Simulation summary

α-cristobalite SiO2(101) with 4.9 single silanols per nm², reaction O-Ru(EtCp)* + H2O → O-Ru(OH)* + EtCpH (co-reactant's ligand exchange; following O-H* + Ru(EtCp)(dmpd) → O-Ru(EtCp)* + Hdmpd; the grafted Ru is bonded to one O and one OH of the surface; dmpd = 2,4-dimethylpentadienyl), 1.63 nm² cell / r2SCAN+rVV10 / d_Ru-O (new bond, final state): 1.92 Å / d_H-O (new bond, final state): 0.97 Å
reduced-density amorphous InGaZnO<sub>4</sub> (ρ = 5.24 g cm⁻³), In atom (bonded to 5 O at 2.06 to 2.20 Å), non-defective cell, melt-quench realization 6 / LAK on r2SCAN geometries (remark: such values missed their lab check, which had only other elements; a learned potential made the glass) / nuclear quadrupole interaction constant C_Q(¹¹⁵In): -90 MHz
0.25 ML O(fcc)/Ir(111)-(2×2), C atom (bonded to 3 H and Pt; 5.4 Å above the adsorbate-free surface's top heavy atom) of intact adsorbed Pt(MeCp)Me3, at a coverage of 0.98/nm² / r2SCAN ΔSCF on r2SCAN+rVV10 geometries (remark: not checked against measurements; a charge-transfer final state, so the main line may lie higher) / C 1s binding energy plus the adsorbate-free surface's work function, minus the 1s binding energy of C bonded to 3 H and Pt in gas-phase Pt(MeCp)Me3: 0.53 eV / final-state (screening) part of the C 1s shift (relative to C bonded to 3 H and Pt in gaseous Pt(MeCp)Me3, after adding the adsorbate-free surface's work function): -1.81 eV
nitrogen interstitial impurity at the Σ75 asymmetric boundary in bcc molybdenum ((3 -4 0)/(2 -11 10), 52.2° misorientation), number 76 of 147 candidate sites, most stable first, ranked by a machine-learned force field, solute areal density 0.67 nm⁻² / PBEsol + Landauer transport (remark: the same calculation in r2SCAN missed its lab check on pure metals' clean boundaries) / solute-induced increase in specific grain boundary resistance: 0.018 fΩ m² / resistance–area product (RA): 0.924 fΩ m² / average reflection probability R for electrons incident from the (3 -4 0) grain: 53.3 % / average reflection probability R for electrons incident from the (2 -11 10) grain: 52.6 % / Landauer conductance per unit cross-sectional area: 0.5725 ×10¹⁵ S/m²
gas-phase DEA reaction SbO<sub>2</sub>Cl + e⁻ → SbO<sub>2</sub> + Cl⁻ / CCSD(T)//ωB97X-D3(BJ) (remark: not checked against measurements) / 0 K thermochemical limit for the reaction: -0.84 eV
amorphous Al2O3 with 7.2 OH per nm², inhibitor layer of 1-octanethiol (bound by OctSH + OH* → C8H17S* + H2O), 1.11 nm² cell / HSE06-D3(BJ)//r2SCAN+rVV10 (remark: r2SCAN+rVV10 missed its lab check on layers' densities and losses; one patch of a glass that a learned potential made; the full layer is unfavourable at 200 °C and 100 Pa; the slab has a lower form) / reaction energy per molecule for raising the grafting density from 3.6 to 4.5 nm⁻²: 0.14 eV / reaction energy per molecule for raising the grafting density from 4.5 to 5.4 nm⁻²: 0.11 eV
a-In–Ga–Zn–O with cation ratio In:Ga:Zn = 10:1:1, Ga atom (bonded to 4 O; 3.61 Å from the defect) at an O vacancy holding one H (charge -1; as H on metal; the missing O was bonded to 3 In; nearest metals In at 2.1 Å, In at 2.1 Å, In at 3.1 Å, In at 3.6 Å and Ga at 3.7 Å) / r2SCAN (remark: not checked against measurements; a learned potential made the glass; it may ionize in a larger cell; metals trap two of the electrons, and in HSE06 such forms are almost never as stable as charge +1; includes a lasting rearrangement of the glass; without the cell's charged background, about 0.2 eV higher per unit of positive charge; with the core hole its sign may differ) / initial-state contribution to the Ga 1s binding energy shift from the average over Ga atoms in the defect-free film: -0.17 eV / defect-induced initial-state shift in the Ga 1s binding energy of the same atom: 0.03 eV
(2×1)-reconstructed Si(100) surface with each dimer atom capped by one H, B atom (in B2H5; bonded to 4 H and B) of the adsorbed product of the step Si-H* + B2H6 → Si-B2H5* + H2, at a coverage of 0.85/nm² / r2SCAN ΔSCF on r2SCAN+rVV10 geometries (remark: its lab check passed, but had no case like this; the product may have lower forms; less sure, as electrons probably drifted into a level that the hole pulls down) / boron 1s ionisation energy referred to the adsorbate-free surface's vacuum level after calibration against a single measured line: 194.74 eV
Ru (elemental ruthenium) in P6<sub>3</sub>/mmc, freestanding 1.07 nm (0001) film, 5 atomic planes, ordered array of 7.9 F adatoms per nm² on the upper surface, at 300 K, current flow in the [11-20] direction / r2SCAN (remark: not checked against measurements) / ballistic conductance per unit width at E − E<sub>F</sub> = -0.2 eV: 17.3 G₀/nm / ballistic conductance per unit width at E − E<sub>F</sub> = -0.1 eV: 19.0 G₀/nm / ballistic conductance per unit width at E − E<sub>F</sub> = +0.1 eV: 20.1 G₀/nm / ballistic conductance per unit width at E − E<sub>F</sub> = +0.2 eV: 20.2 G₀/nm
HfO<sub>2</sub> (hafnium(IV) oxide) in Pca2<sub>1</sub>, Mo<sub>i</sub> / r2SCAN with HSE06 band edges (remark: a lower state may be missing; less sure for a partly filled d or f shell; the host's gap may be too narrow) / (+2/+3) CTL above the VBM: 2.83 eV / (+2/+3) CTL below the CBM: 3.25 eV / (+1/+2) CTL above the VBM: 3.30 eV / (+1/+2) CTL below the CBM: 2.79 eV / (0/+1) CTL above the VBM: 4.14 eV / (0/+1) CTL below the CBM: 1.94 eV
H at the Cu/TaN coincidence phase boundary, (111) plane of Cu against the N-terminated (0001) plane of WC-type TaN, one solute atom per 0.66 nm², with TaN strained -0.6% and -0.6% to fit a 4:3 surface-cell match at 30° rotation / PBEsol (remark: the same calculation in r2SCAN missed its lab check; an idealized interface, with no sites tried inside the TaN; the fracture surfaces are metastable) / solute-induced change in the work of separation per solute atom in the Rice-Wang model, solute on the Cu side after fracture (negative = embrittling): -0.73 eV
amorphous In-Ga-Zn oxide (In:Ga:Zn = 2:2:1), O atom (bonded to 4 In at 2.14 to 2.38 Å), defect-free, quenched sample 4 / LAK on r2SCAN geometries (remark: such values missed their lab check; a learned potential made the glass) / C_Q (e²qQ/h) of ¹⁷O: 1.54 MHz
aqueous WO<sub>2</sub>(OH)-OWO<sub>2</sub>OH + F⁻ reaction (W–O cleavage, WO<sub>3</sub> cluster model), 3 additional explicit waters, etchant concentration 1 mol/L, via initial coordination of the entering group to the metal / ωB97M-V/SMD//B3LYP-D4 (remark: this method missed its lab check; includes the metal's uptake of water; the metal may hold too few waters; forms with a further bridge, which can be much lower, were left out) / Gibbs free energy of the reactant complex relative to the separated reactants at 25 °C: -22.7 kJ/mol / Gibbs free energy of the first transition state (W-F bond formation and H transfer) relative to the separated reactants at 25 °C: -7.4 kJ/mol / ΔG(INT1) at 25 °C relative to separated reactants (scissile bond intact, incoming non-water ligand coordinated to the metal): -62.3 kJ/mol / ΔG of TS2 vs. separated reactants (H transfer, 25 °C): -36.9 kJ/mol / second-intermediate free energy referenced to the free reactants (bond not yet broken, entering group other than water bonded to the metal, 25 °C): -43.1 kJ/mol / Gibbs free energy of TS3 (W-O bond cleavage) relative to the separated reactants at 25 °C: -23.4 kJ/mol